[HSE06//r2SCAN+rVV10] initially bare diamond(100), with symmetric dimers (2×1), after adsorbing 11.9 H per nm², 1.01 nm² cell (remark: r2SCAN+rVV10 missed its lab check on level shifts; r2SCAN+rVV10's magnetism here may be an artefact): highest occupied level of the slab (relative to vacuum) = -5.11 eV, lowest unoccupied level of the slab (relative to vacuum) = -1.71 eV
[rev-vdW-DF2] bilayer of MoSSe (S-Mo-Se from the bottom) on MoSe2 midway between AbA BcB and AbA CaC stacking, stacking sequence read from the bottom up, capital letters denote anions, lattice-matched by strain (remark: not checked against measurements): electrostatic potential step (vacuum above minus below) = 627.9 mV